Calculated properties

Ba2ReH7 [Cm, #8], +0.8% biaxial strain in the (001) plane / r²SCAN / maximum distance from Re to its first-shell neighbors 1.791 Å / strain perpendicular to the (001) plane -0.617 %